Calculated properties

| formula | space group | functional | remark | enthalpy of mixing ΔH_mix from the Pmm2 end members CdHg2Zn3Se6 and CdHg2Zn3Te6 [meV atom⁻¹] |
|---|---|---|---|---|
| Cd2Hg4Zn6Te3Se9 | Fmm2 | DFT-HSE06 | doubtful: it includes the strain energy of another functional's geometry | 9.963 |
| monoclinic Zn6Hg4Cd2Te5Se7 | C2, No. 5 | N12 | doubtful: it includes the strain energy of another functional's geometry | 7.192 |